First-principles data

MACE-MPA-0 (machine-learned potential) run on Pb3Nb2HfO9 (space group P-3m1) finished: elastic stiffness c44 = 64.68 GPa, Poisson's ratio (Hill) = 0.352, polycrystalline longitudinal sound velocity = 5.038 km s⁻¹, shear sound speed (polycrystalline) = 2.404 km s⁻¹, Θ_D (elastic) = 333.2 K
r2SCAN meta-GGA run on Ni7Ge (space group P-6m2), (0001) in-plane biaxial strain of +3.6%, no out-of-plane cell relaxation finished: magnetic moment per atom = 0.53 μ_B/atom
r2SCAN meta-GGA run on HfZrIr2Co2Pb2 (space group P-4m2) (remark: doubtful: it relaxed to a cell whose proportions differ from the given one's by over 8%) finished: elastic stiffness c13 = 150.1 GPa, elastic stiffness c33 = 205.8 GPa, elastic stiffness c44 = 78.40 GPa, maximum site-projected spin moment = 1.744 μ_B, Poisson's ratio (Hill) = 0.361, polycrystalline longitudinal sound velocity = 4.080 km s⁻¹
MACE-MPA-0 (machine-learned potential) run on Fe5PtCoNi3 (space group P4mm), (001) biaxial strain, ε = +1.6% finished: cell volume per atom = 12.2 Å³ per atom
r²SCAN+D3(BJ) run on CH3N3O2S (space group P-1), at 1 GPa (remark: without LO-TO splitting) finished: ω_max(Γ) = 3191 cm^-1
HSE06 hybrid DFT run on ordered Zn0.375Cd0.625S (space group Pm) finished: computed lowest direct band-gap energy E_dir = 2.431 eV
DFT (PBEsol) run on NiZrGeAs (space group P4/nmm), under +0.75% shear between [110] and [001] finished: average distance from each atom to its closest neighbor = 2.533 angstrom, shortest Ge–X distance (X in the first shell) = 2.625 angstrom, longest Ge bond length in the first coordination shell = 2.875 angstrom
r2SCAN meta-GGA run on Lu2YAlO6 (space group R-3) finished: m_e* = 0.48 m₀
PET-OMAD-S (machine-learned potential) run on AuAsTe (space group C2/c) (remark: doubtful: it relaxed to a cell whose proportions differ from the given one's by over 8%) finished: cell volume per atom = 23.8 Å³ per atom
DFT (PBEsol) run on SnZnSe2, 2D sheet, strained +2.4% along both in-plane axes finished: strain energy = 8.526 meV/atom, mean in-plane 2D stress (positive = tensile) = 1.714 N/m
HSEsol run on Cs2RuF6 (space group P-3m1) finished: magnetic moment per atom = 0.22 μ_B/atom
DFT (PBEsol) run on ordered Ba0.5Sr0.5HfO3 (space group Fm-3m) finished: cell volume per atom = 14.1 Å³ per atom
r²SCAN+rVV10 run on Zr2Mo2C3 (space group R-3m) finished: formation energy from the elements = -0.32 eV per atom
DFT-LDA run on ordered Mg0.75Cd0.25IrRhAl (space group P-43m) (remark: doubtful) finished: density of states N(E) averaged over approximately E_F ± 0.4 eV = 0.365 states/eV per atom
DFT (PBEsol) run on PbSn2ZnS4 (space group P4mm) finished: formation energy from the elements = -0.42 eV per atom
DFT (PBEsol) run on Co9AgCu2 (space group P-1), (001) biaxial strain, ε = -0.5% finished: longest Ag bond length in the first coordination shell = 2.579 angstrom, (001) out-of-plane strain = 0.614 %
HSE06 hybrid DFT run on PbBiPO6 (space group P312) finished: computed lowest direct band-gap energy E_dir = 2.586 eV, harmonic average of the effective mass of holes over crystal directions = 0.667 m₀
vdW-DF-C09 run on Al2TiO5 (space group Pnnm), at 10 GPa finished: computed lowest direct band-gap energy E_dir = 3.803 eV
PBEsol+SOC run on HfVO4 (space group P4/nmm) finished: density of states N(E) averaged over approximately E_F ± 0.4 eV = 0.368 states/eV per atom, maximum site-projected spin moment = 1.102 μ_B, magnitude of the largest atomic orbital magnetic moment = 0.022 μ_B
r2SCAN meta-GGA run on TaMnIr6 (space group P4/mmm), ++− spin pattern (remark: doubtful) finished: energy relative to the ferromagnetically initialized state = 54.26 meV per Mn atom
AM05 run on Ru2CoAgAl6 (space group Amm2) finished: density of states N(E) averaged over approximately E_F ± 0.2 eV = 0.369 states/eV per atom
HSE06 hybrid DFT run on Zn2MoO5 (space group C2) finished: computed bandgap energy = 3.23 eV
HSE06 hybrid DFT run on CsHg2AlTe4 (space group I222) finished: cell volume per atom = 41.1 Å³ per atom
rVV10 run on C2HgN2Se2 (space group P21/c), uniaxially strained by -1% along [010] finished: cell volume per atom = 21.5 Å³ per atom